Simulation summary

[PBE0-D3(BJ)] gas-phase reaction ZnEt2(NHMe2) → ZnEt2 + HNMe2: Zn-N distance to the leaving ligand in the reactant = 2.324 Å, total Wiberg-Mayer bond order to the leaving ligand = 0.09, relaxed force constant of the bond that breaks = 31 N/m, Bader charge on the leaving ligand in the reactant = 0.07 e, electronic dissociation energy to unrelaxed fragments = 61 kJ/mol